DFT results

In5GaSe6 (Cm)
functional: r2SCAN+D3(BJ)
enthalpy of formation: -0.66 eV per atom

ordered InAs0.25Sb0.75 (P-43m)
functional: PBE+D3(BJ)
enthalpy of formation: -0.06 eV per atom

ordered Hf0.25Zr0.25Ti0.5Si (Pm)
functional: PBEsol
remark: doubtful: it includes the strain energy of another functional's geometry
enthalpy of formation: -0.88 eV per atom

As2Se2S, two-dimensional crystal
functional: MACE-MPA-0 (machine-learned potential)
enthalpy of formation: -0.13 eV per atom

Be2GaTi3 (P-3m1)
functional: PET-MAD-S 1.6 (machine-learned potential)
enthalpy of formation: -0.25 eV per atom

lanthanum gallium oxide (LaGaO3) (I4/mcm)
functional: LAK
remark: doubtful: it includes the strain energy of another functional's geometry
enthalpy of formation: -3.04 eV per atom

tungsten hemicarbide (W2C) (Pbcn)
functional: PET-OMAD-S (machine-learned potential)
enthalpy of formation: -0.07 eV per atom
experimental value: W2C (hexagonal): formation enthalpy = -26.4 kJ/mol (298 K)

CaNi2Si2 (I4/mmm)
functional: PBEsol
enthalpy of formation: -0.69 eV per atom

PbCdSeS (I-4m2)
functional: LDA
enthalpy of formation: -0.49 eV per atom

TiV3O8 (C2/m)
functional: BLYP
remark: doubtful: it includes the strain energy of another functional's geometry
enthalpy of formation: -2.70 eV per atom

WTiTeSe3, two-dimensional crystal
functional: MACE-MPA-0 (machine-learned potential)
enthalpy of formation: -0.70 eV per atom

InGaAlN3 (P3m1)
functional: LDA
remark: doubtful: it includes the strain energy of another functional's geometry
enthalpy of formation: -0.98 eV per atom